Simulation summary

4H-SiC (space group P6₃mc) in which P replaces 2.08% of the C atoms (1.0×10²¹ cm⁻³) (periodic supercell, dopant charge state q = 0, h site next to 4 Si, undoped r2SCAN cell parameters, site point group 3m, SOC not included) was studied in LAK on r²SCAN geometries (remark: the same calculation in HSE06 missed its lab check; another form is close in energy, and other methods may prefer it), where its electron optical mass parallel to c for the rigid-band host at equal carrier concentration equals 0.625 m_0 and its Drude effective mass transverse to the c axis of the dopant-free host with the same number of electrons in rigid bands equals 0.387 m_0.

SnO2 (space group P42/mnm) with 1.04% of the O atoms replaced by F (5.7×10²⁰ cm⁻³) (periodically repeated neutral dopants, lattice constants fixed at the undoped r2SCAN values, no SOC) was studied in DFT (r2SCAN) (remark: the same calculation in HSE06 missed its lab check), where its electron optical mass parallel to c for the rigid-band host at equal carrier concentration equals 0.303 m_0 and its Drude effective mass transverse to the c axis of the dopant-free host with the same number of electrons in rigid bands equals 0.369 m_0.

InGaZnO4 (R3m) containing 3.1×10²¹ cm⁻³ of F_O defects (6.25% of O sites) (crystal with Ga and Zn in separate layers, periodic array of neutral dopants, site beside 1 Ga and 3 Zn, at the undoped r2SCAN lattice, site symmetry 3m, no spin-orbit coupling) was studied in TASK on r²SCAN geometries (remark: the same calculation in HSE06 missed its lab check; another form is close in energy, and other methods may prefer it), where its electron optical mass parallel to c for the rigid-band host at equal carrier concentration equals 1.07 m_0 and its Drude effective mass transverse to the c axis of the dopant-free host with the same number of electrons in rigid bands equals 0.549 m_0.

Within TASK on r²SCAN geometries, ZnO:Sc (P63mc, [Sc] = 2.6×10²¹ cm⁻³, 6.25% of Zn sites) (periodically repeated neutral dopants, lattice constants fixed at the undoped r2SCAN values, no SOC) (remark: the same calculation in HSE06 missed its lab check) is found to have an electron optical mass parallel to c for the rigid-band host at equal carrier concentration of 0.545 m_0 and a Drude effective mass transverse to the c axis of the dopant-free host with the same number of electrons in rigid bands of 0.567 m_0.

Ga-substituted Si3Ge (P-4m2, 2.08% of Ge atoms replaced, dopant density 2.5×10²⁰ cm⁻³) (ordered alloy, periodic dopants in charge state q = 0, undoped lattice parameters from r2SCAN, w/o SOC) was studied in TASK on r²SCAN geometries (remark: the same calculation in HSE06 missed its lab check), where its c-axis optical mass m*_opt (undoped host, rigid bands, same hole concentration) equals 0.284 m_0 and its optical mass for E ⊥ c in the rigid-band model of the undoped crystal at matched hole density equals 0.287 m_0.

Within TASK on r²SCAN geometries, InGaZnO4 (R3m) doped with zirconium to 4.9×10²⁰ atoms/cm³ (4% of the gallium sites) (non-SOC calculation, crystal with distinct Ga and Zn layers, ordered array of charge-neutral dopants, undoped lattice constants from r2SCAN) (remark: the same calculation in HSE06 missed its lab check) is found to have an electron optical mass parallel to c for the rigid-band host at equal carrier concentration of 0.376 m_0 and a Drude effective mass transverse to the c axis of the dopant-free host with the same number of electrons in rigid bands of 0.366 m_0.

2H-MoSe2 (P63/mmc) with As on 1.56% of the Se sites (5.0×10²⁰ cm⁻³) (bulk layered crystal, periodic array of neutral dopants, at the undoped r2SCAN+rVV10 lattice, no spin-orbit coupling) was studied in TASK on r²SCAN+rVV10 geometries (remark: the same calculation in HSE06 missed its lab check), where its c-axis optical mass m*_opt (undoped host, rigid bands, same hole concentration) equals 1.30 m_0 and its optical mass for E ⊥ c in the rigid-band model of the undoped crystal at matched hole density equals 0.833 m_0.

Within TASK on r²SCAN geometries, InGaZnO4 (R3m) with Ti on 11.1% of the In sites (1.4×10²¹ cm⁻³) (crystal with Ga and Zn in separate layers, periodic array of neutral dopants, at the undoped r2SCAN lattice, no spin-orbit coupling) (remark: the same calculation in HSE06 missed its lab check; dopant states pin the Fermi level, so the carrier count is an estimate) is found to have an electron optical mass parallel to c for the rigid-band host at equal carrier concentration of 0.351 m_0 and a Drude effective mass transverse to the c axis of the dopant-free host with the same number of electrons in rigid bands of 0.345 m_0.

InGaZnO4 (R3m) containing 1.4×10²¹ cm⁻³ of Si_Ga defects (11.1% of Ga sites) (non-SOC calculation, crystal with distinct Ga and Zn layers, ordered array of charge-neutral dopants, undoped lattice constants from r2SCAN) was studied in TASK on r²SCAN geometries (remark: the same calculation in HSE06 missed its lab check), where its electron optical mass parallel to c for the rigid-band host at equal carrier concentration equals 0.557 m_0 and its Drude effective mass transverse to the c axis of the dopant-free host with the same number of electrons in rigid bands equals 0.444 m_0.

InGaZnO4 (R3m) with Nb on 25% of the Zn sites (3.1×10²¹ cm⁻³) (crystal with Ga and Zn in separate layers, periodic array of neutral dopants, at the undoped r2SCAN lattice, no spin-orbit coupling) was studied in DFT (r2SCAN) (remark: the same calculation in HSE06 missed its lab check), where its electron optical mass parallel to c for the rigid-band host at equal carrier concentration equals 1.01 m_0 and its Drude effective mass transverse to the c axis of the dopant-free host with the same number of electrons in rigid bands equals 0.561 m_0.

P63mc 4H-SiC with 1.56% substitution of Si by Al (7.6×10²⁰ cm⁻³) (periodic supercell, dopant charge state q = 0, h site next to 4 C, undoped r2SCAN cell parameters, site point group 3m, SOC not included) was studied in HSE06 on r²SCAN geometries (remark: this method missed its lab check; another form is close in energy, and other methods may prefer it), where its c-axis optical mass m*_opt (undoped host, rigid bands, same hole concentration) equals 1.01 m_0 and its optical mass for E ⊥ c in the rigid-band model of the undoped crystal at matched hole density equals 1.08 m_0.

Within LAK on r²SCAN+rVV10 geometries, 2H-WS2 (P63/mmc) with Ta on 12.5% of the W sites (2.3×10²¹ cm⁻³) (bulk layered crystal, periodic array of neutral dopants, at the undoped r2SCAN+rVV10 lattice, no spin-orbit coupling) (remark: the same calculation in HSE06 missed its lab check) is found to have a c-axis optical mass m*_opt (undoped host, rigid bands, same hole concentration) of 1.09 m_0 and an optical mass for E ⊥ c in the rigid-band model of the undoped crystal at matched hole density of 0.764 m_0.

SnO2 (P42/mnm) heavily doped with Nb to 1.1×10²¹ cm⁻³ (4.17% substitution of Sn) (periodically repeated neutral dopants, lattice constants fixed at the undoped r2SCAN values, no SOC) was studied in LAK on r²SCAN geometries (remark: the same calculation in HSE06 missed its lab check; dopant states pin the Fermi level, so the carrier count is an estimate), where its electron optical mass parallel to c for the rigid-band host at equal carrier concentration equals 0.248 m_0 and its Drude effective mass transverse to the c axis of the dopant-free host with the same number of electrons in rigid bands equals 0.299 m_0.

InGaZnO4 (R3m) with Ge on 25% of the Ga sites (3.1×10²¹ cm⁻³) (crystal with Ga and Zn in separate layers, periodic array of neutral dopants, at the undoped r2SCAN lattice, no spin-orbit coupling) was studied in HSE06 on r²SCAN geometries (remark: this method missed its lab check), where its electron optical mass parallel to c for the rigid-band host at equal carrier concentration equals 1.05 m_0 and its Drude effective mass transverse to the c axis of the dopant-free host with the same number of electrons in rigid bands equals 0.532 m_0.

Within DFT (r2SCAN), In-substituted ZnO (P63mc, Zn-site dopant fraction 1.39%, dopant density 5.9×10²⁰ cm⁻³) (periodically repeated neutral dopants, lattice constants fixed at the undoped r2SCAN values, no SOC) (remark: the same calculation in HSE06 missed its lab check) is found to have an electron optical mass parallel to c for the rigid-band host at equal carrier concentration of 0.385 m_0 and a Drude effective mass transverse to the c axis of the dopant-free host with the same number of electrons in rigid bands of 0.401 m_0.

Within DFT (r2SCAN), 4H-SiC (space group P6₃mc) in which As replaces 2.78% of the C atoms (1.3×10²¹ cm⁻³) (periodic supercell, dopant charge state q = 0, h site next to 4 Si, undoped r2SCAN cell parameters, site point group 3m, SOC not included) (remark: the same calculation in HSE06 missed its lab check; another form is close in energy, and other methods may prefer it) is found to have an electron optical mass parallel to c for the rigid-band host at equal carrier concentration of 0.694 m_0 and a Drude effective mass transverse to the c axis of the dopant-free host with the same number of electrons in rigid bands of 0.376 m_0.

Bi-substituted Si3Ge (P-4m2, 0.694% of Si atoms replaced, dopant density 2.5×10²⁰ cm⁻³) (ordered alloy, periodic array of neutral dopants, site beside 2 Si and 2 Ge, at the undoped r2SCAN lattice, site symmetry mm2, no spin-orbit coupling) was studied in TASK on r²SCAN geometries (remark: the same calculation in HSE06 missed its lab check; another form is close in energy, and other methods may prefer it), where its electron optical mass parallel to c for the rigid-band host at equal carrier concentration equals 0.321 m_0 and its Drude effective mass transverse to the c axis of the dopant-free host with the same number of electrons in rigid bands equals 0.557 m_0.

Within DFT (r2SCAN), Si3Ge (P-4m2) with Sb on 2.08% of the Si sites (7.5×10²⁰ cm⁻³) (ordered alloy, periodic array of neutral dopants, site beside 2 Si and 2 Ge, at the undoped r2SCAN lattice, site symmetry mm2, no spin-orbit coupling) (remark: the same calculation in HSE06 missed its lab check; another form is close in energy, and other methods may prefer it) is found to have an electron optical mass parallel to c for the rigid-band host at equal carrier concentration of 0.426 m_0 and a Drude effective mass transverse to the c axis of the dopant-free host with the same number of electrons in rigid bands of 0.453 m_0.

tantalum-doped 2H-WSe2 (P63/mmc) at a doping level of 3.2×10²⁰ atoms/cm³ (2% W-site substitution) (non-SOC calculation, bulk layered phase, ordered array of charge-neutral dopants, undoped lattice constants from r2SCAN+rVV10) was studied in TASK on r²SCAN+rVV10 geometries (remark: the same calculation in HSE06 missed its lab check), where its c-axis optical mass m*_opt (undoped host, rigid bands, same hole concentration) equals 0.917 m_0 and its optical mass for E ⊥ c in the rigid-band model of the undoped crystal at matched hole density equals 0.777 m_0.

Within TASK on r²SCAN+rVV10 geometries, tantalum-doped 2H-WSe2 (P63/mmc) at a doping level of 5.0×10²⁰ atoms/cm³ (3.12% W-site substitution) (non-SOC calculation, bulk layered phase, ordered array of charge-neutral dopants, undoped lattice constants from r2SCAN+rVV10) (remark: the same calculation in HSE06 missed its lab check) is found to have a c-axis optical mass m*_opt (undoped host, rigid bands, same hole concentration) of 1.17 m_0 and an optical mass for E ⊥ c in the rigid-band model of the undoped crystal at matched hole density of 0.732 m_0.

Within LAK on r²SCAN geometries, InGaZnO4 (R3m) with Lu on 25% of the Zn sites (3.1×10²¹ cm⁻³) (crystal with Ga and Zn in separate layers, periodic array of neutral dopants, at the undoped r2SCAN lattice, no spin-orbit coupling) (remark: the same calculation in HSE06 missed its lab check) is found to have an electron optical mass parallel to c for the rigid-band host at equal carrier concentration of 0.960 m_0 and a Drude effective mass transverse to the c axis of the dopant-free host with the same number of electrons in rigid bands of 0.555 m_0.

Within TASK on r²SCAN geometries, InGaZnO4 (R3m) containing 3.1×10²¹ cm⁻³ of Zr_Ga defects (25% of Ga sites) (non-SOC calculation, crystal with distinct Ga and Zn layers, ordered array of charge-neutral dopants, undoped lattice constants from r2SCAN) (remark: the same calculation in HSE06 missed its lab check) is found to have an electron optical mass parallel to c for the rigid-band host at equal carrier concentration of 1.07 m_0 and a Drude effective mass transverse to the c axis of the dopant-free host with the same number of electrons in rigid bands of 0.549 m_0.

Within DFT (r2SCAN), P63mc 4H-SiC with 0.781% substitution of Si by Ga (3.8×10²⁰ cm⁻³) (periodic supercell, dopant charge state q = 0, h site next to 4 C, undoped r2SCAN cell parameters, site point group 3m, SOC not included) (remark: the same calculation in HSE06 missed its lab check; another form is close in energy, and other methods may prefer it) is found to have a c-axis optical mass m*_opt (undoped host, rigid bands, same hole concentration) of 1.22 m_0 and an optical mass for E ⊥ c in the rigid-band model of the undoped crystal at matched hole density of 1.17 m_0.

tantalum-doped 2H-WS2 (P63/mmc) at a doping level of 3.7×10²⁰ atoms/cm³ (2% W-site substitution) (non-SOC calculation, bulk layered phase, ordered array of charge-neutral dopants, undoped lattice constants from r2SCAN+rVV10) was studied in r²SCAN on r²SCAN+rVV10 geometries (remark: the same calculation in HSE06 missed its lab check), where its c-axis optical mass m*_opt (undoped host, rigid bands, same hole concentration) equals 0.788 m_0 and its optical mass for E ⊥ c in the rigid-band model of the undoped crystal at matched hole density equals 0.679 m_0.